Q: What does r²SCAN+rVV10 give for AgCrTe₂ (space group R3m)?
A: The largest spin moment on one atom is 3.178 μB.